DFT results

With r2SCAN+D3, we obtain for δ-VN an E_form of -1.27 eV/atom. As measured, it has a formation enthalpy of -218 kJ/mol (face centred cubic).